| Crystal | Space group | System | Method | Result | experiment |
|---|---|---|---|---|---|
| Co4Ga3Al | R-3m | - | r2SCAN meta-GGA | cell parameter a 4.014 Å; unit cell dimension c 19.66 Å; D_calc 8.566 g/cm3; ⟨d_NN⟩ 2.447 Å; minimum first-shell distance around Co 2.438 Å; longest Co–X distance (X = first-shell neighbor) 2.480 Å | - |
| L12 Co3Ti | - | uniaxial strain ε = -1.5% along [111] | PET-OMat-S (machine-learned potential) | ΔE vs. the undeformed cell 2.581 meV/atom; uniaxial normal stress (compression negative) -4.920 GPa | - |
| MgBe7S5Se3 | P3m1 | - | DFT (PBEsol) | optical absorption threshold at 10 per micron 4.558 eV; spectral reflectance at 589 nm 19.19 %; index of refraction at 589 nm 2.559; k at 589 nm 0.000; index of refraction at 193 nm 3.401; k at 193 nm 2.539 | - |
| CTe2 | Pbcn | (001) biaxial strain, ε = -2.4% | r2SCAN meta-GGA | calculated energy gap 0.99 eV | - |
| GaAsO4 | C2221 | - | SevenNet-l3i5+D3(BJ) (machine-learned potential) | ΔE_f -1.48 eV atom⁻¹ | GaAsO4 (P3121): formation enthalpy -240.6 kcal/mol (298 K) |
| AlGa2N3 | C222_1 | - | RPA@r2SCAN | ΔE_f -0.95 eV atom⁻¹ | - |
| Hg3Ni2Zr | P6/mmm | - | DFT (PBEsol) | density of states N(E) averaged over approximately E_F ± 0.2 eV 0.774 states/eV per atom | - |
| Sn2HgCdCu4Te8 | Amm2 | - | DFT (PBEsol) | average volume per atom 29.5 A^3/atom | - |